crystal & space group & case & functional & calculated band gap E$_g$ [eV] & experimental value \\
\hline
monoclinic FeCo$_4$Si & C2/m, monoclinic & same cell size and shape as FeCo$_4$Ga & PBEsol & 0.00 & - \\
rhombohedral ordered Sc$_{0.2}$In$_{0.4}$Al$_{0.4}$N & R3m, rhombohedral & same cell size and shape as ScIn$_2$Ga$_2$N$_5$ & HSE06 & 1.81 & - \\
orthorhombic Cs$_2$SiAsP & Ima2, orthorhombic & - & HSE12s & 1.82 & - \\
NbCu2Al & Fm-3m & - & r2SCAN & 0.00 & - \\
orthorhombic SbTaO$_4$ & Cmc2$_1$, orthorhombic & - & HSE06 & 3.85 & SbTaO4 (phase not stated): band gap = 3.7 eV (powder) \\
monoclinic ZrPt$_2$Se$_6$ & C2/m, monoclinic & - & vdW-DF-C09 & 0.51 & - \\
trigonal CdSnS & P3m1, trigonal & (0001) in-plane biaxial strain of +1.2% & HSE12s & 0.00 & - \\
rhombohedral ordered Ge$_{0.8}$Si$_{0.2}$C & R3m, rhombohedral & - & OFR2 & 0.00 & - \\